Computed values

1. rhombohedral La₄Mg₃Ga in R3̄m, #166: PET-OMAD-S (machine-learned potential) lowest optical phonon at the zone centre (negative if imaginary) 49.80 cm⁻¹